Crystal  Symmetry  System  Functional  IP [eV]
MgZnO2(11-20) slab  P3m1  film 6.5 angstroms in thickness  PBEsol  5.81
SiGe3H  -  ultrathin sheet, chlorine replacing the outermost hydrogen  PBEsol  5.79